Calculated properties

AgAuS (silver gold sulfide) (P2<sub>1</sub>/m), (100)-plane biaxial strain: +1% / rVV10 / volume per atom 23.4 Å^3/atom